HSE06 on r²SCAN+rVV10 geometries run on RP-structured Ca4Hf3O10, at zero stress (remark: not checked against measurements; the Ruddlesden-Popper cell can't hold tilts that may lower it) finished: energy relative to 3 perovskite CaHfO3 + 1 rock-salt CaO = 228.0 meV per formula unit